We ran LDA on C₆Mo₃Si₂Ti [P3m1] (+0.75% [0001] uniaxial strain) and found that its density of states within about 0.4 eV of the Fermi level is 0.434 states/eV per atom.